[DFT-r2SCAN] monoclinic HfO2, Sr_Hf–Vac_O pair, in its lowest form at each charge (remark: not checked against measurements): lowest principal elastic dipole moment at charge 0 (positive sign: defect expands the lattice) = 7.8 eV, second-largest principal component of the elastic dipole tensor for charge state 0 (positive if the defect expands the lattice) = 10.6 eV, maximum eigenvalue of the elastic dipole tensor Pij for q = 0 (positive = expansive) = 16.4 eV
[DFT-HSE06] 4H-SiC (P63mc), B on Si's site next to a vacancy of Si, in its lowest form at each charge (remark: the spin is unsure; the pair may not be bound; not checked against measurements): lowest diagonal component of the elastic dipole tensor in its principal axes, for charge state -2 and a Fermi level at the valence band edge (positive if it swells the crystal) = -9.8 eV, intermediate principal value of the force dipole tensor (elastic dipole, positive for dilation of the crystal) in the -2 charge state, EF at the valence band top = -4.7 eV, highest principal component of the elastic dipole tensor, P_max (charge state -2, Fermi level at the valence band maximum, positive for expansion of the host) = -0.7 eV